DFT results

| compound | system | functional | remark | initial-state O 1s core-level binding energy shift relative to the O average in the defect-free film [eV] | ΔEB(O 1s, initial state) with respect to the same site in the defect-free cell [eV] |
|---|---|---|---|---|---|
| reduced-density amorphous InGaZnO₄ (ρ = 4.75 g cm⁻³) | O atom (bonded to 1 In, 1 Ga and 1 Zn; 3.17 Å from the defect) at an O vacancy (charge 0; the missing O was bonded to 3 In and 1 Ga; nearest metals In at 1.6 Å, In at 2.2 Å, In at 2.5 Å, Ga at 2.6 Å and Zn at 3.4 Å) | r²SCAN | not checked against measurements; a learned potential made the glass; with the core hole its sign may differ | -0.24 | -0.13 |